Simulation summary

We ran PBEsol on BaSrMgWO6 (F-43m) (at 5 GPa) and found that its lowest optical phonon frequency at Γ (imaginary shown as negative) is -68.82 1/cm.

We ran PET-OMat-S (machine-learned potential) on Ga3AlN4 (gallium aluminum nitride) (R3m) and found that its lowest optical phonon frequency at Γ (imaginary shown as negative) is 105.3 1/cm.

When BaRh3B2 (barium rhodium boride) (P6/mmm) (biaxially strained by +2% in the (0001) plane) is calculated with HSE06, the lowest optical phonon frequency at Γ (imaginary shown as negative) is 80.57 1/cm.

When AsSeCl (P3m1) is calculated with PET-OMat-S+D3(BJ) (machine-learned potential), the lowest optical phonon frequency at Γ (imaginary shown as negative) is 108.1 1/cm, the direction-averaged lattice contribution to the thermal conductivity at 300 K is 3.352 W m⁻¹ K⁻¹, the κL perpendicular to c at 300 K is 4.665 W m⁻¹ K⁻¹, the lattice thermal conductivity in the c direction at 300 K is 0.725 W m⁻¹ K⁻¹ and the orientation-averaged phonon thermal conductivity at 300 K for isotopically pure material is 3.375 W m⁻¹ K⁻¹.

When ScInS2 (R3m) is calculated with PET-OMAD-S (machine-learned potential), the lowest optical phonon frequency at Γ (imaginary shown as negative) is 49.31 1/cm.

We ran HSE06 on ZrAl3-type Pd3In (I4/mmm) (biaxially strained by -1% in the (100) plane) and found that its lowest optical phonon frequency at Γ (imaginary shown as negative) is 100.7 1/cm.

We ran HSE06 on the Ni-Cu-Al compound Ni2CuAl3 (Cmmm) and found that its lowest optical phonon frequency at Γ (imaginary shown as negative) is 78.03 1/cm.

When Ag3Ga (Pm-3m) is calculated with HSE06, the lowest optical phonon frequency at Γ (imaginary shown as negative) is 85.15 1/cm.

We ran r²SCAN on RbKSb2S4 (C2) (biaxially strained by +0.8% in the (001) plane) and found that its lowest optical phonon frequency at Γ (imaginary shown as negative) is 40.19 1/cm.

When Cs2Na2HgSb2 (cesium sodium mercury antimonide) (R-3m) (using the Cs2Na2HgAs2 cell parameters) is calculated with HSE06, the lowest optical phonon frequency at Γ (imaginary shown as negative) is 25.65 1/cm.

When ZnCdSe2 (zinc cadmium selenide) (P-4m2) is calculated with vdW-DF-C09, the lowest optical phonon frequency at Γ (imaginary shown as negative) is 32.77 1/cm.

We ran r²SCAN on the W-Cr compound WCr2 (Fd-3m) and found that its lowest optical phonon frequency at Γ (imaginary shown as negative) is 98.04 1/cm.

We ran PBEsol on MgZn4O5 (magnesium zinc oxide) (I4/mmm) (biaxially strained by -0.75% in the (100) plane) and found that its lowest optical phonon frequency at Γ (imaginary shown as negative) is 95.11 1/cm, its direction-averaged lattice contribution to the thermal conductivity at 300 K is 10.45 W m⁻¹ K⁻¹, its κL perpendicular to c at 300 K is 11.06 W m⁻¹ K⁻¹ and its orientation-averaged phonon thermal conductivity at 300 K for isotopically pure material is 10.56 W m⁻¹ K⁻¹.

When the Ir-Pt-Al compound IrPt2Al3 (Cmmm) is calculated with PBEsol, the lowest optical phonon frequency at Γ (imaginary shown as negative) is -40.37 1/cm.

When CaY2Te3 (calcium yttrium telluride) (P-3m1) is calculated with PBEsol, the lowest optical phonon frequency at Γ (imaginary shown as negative) is 80.54 1/cm, the ρab (phonon-limited, 300 K) is 42.91 μΩ·cm, the ρc (phonon-limited, 300 K) is 158.5 μΩ·cm, the electron-phonon coupling parameter is 0.427 and the electron mean free path λ (300 K) is 4.484 nm.

We ran r²SCAN on PbCdSnTe3 (lead cadmium tin telluride) (Imm2) and found that its lowest optical phonon frequency at Γ (imaginary shown as negative) is -43.04 1/cm.